First-principles data

Calculations on Ir₃PtNiSi₅ in P4mm with r²SCAN yield a density of states within about 0.2 eV of the Fermi energy of 0.489 states/eV per atom.

With GGA-PBE, we obtain for Sc₃InN₄ in R3̄m (+3.6% strain applied along the [11̄00] axis) a calculated E_g of 0.7 eV.

Calculations on Al₃P₂As in P3m1 with LDA yield a formation energy per atom of -0.6 eV per atom.

Calculations on Li₃Ag₃PAs in P3m1 (external pressure of 20 GPa) with GGA-PBE yield a density of states within about 0.2 eV of the Fermi energy of 0.083 states/eV per atom.

With MEAM (force field), we obtain for B2 LiMg in Pm3̄m (external pressure of 1.5 GPa) (remark: without LO-TO splitting) an ω_max(Γ) of 284 1/cm.

With GGA-PBEsol, we obtain for Li₈HfO₆ in R3̄ (remark: doubtful) an electron effective mass m* of 1.49 m_e.

Calculations on Pd₂TeSe₃ in Pc (biaxially strained by -3% in the (001) plane) with rev-vdW-DF2 (remark: doubtful) yield a longest Te bond length in the first coordination shell of 2.795 Å.

Calculations on TaPtS₄ in P2/m with rev-vdW-DF2 yield a cell volume per atom of 20 A^3/atom.